We ran r²SCAN shifted to the HSE06 gap on CaGeSe2 [P4/mmm] and found that its long-wavelength limit of the optical refractive index n∞ is 4.05, its high-frequency dielectric constant ε∞ is 16.4, its index of refraction at 589 nm is 5.19, its long-wavelength birefringence is 0.192, its birefringence (λ = 589 nm) is 0.787 and its absorption threshold for vertical transitions at α = 1 μm⁻¹ is 0.95 eV.
When ordered Hf1.5Zr0.5N [C2/m] is calculated with DFT-r2SCAN, the interband ε2 averaged over 800–2500 nm is 18.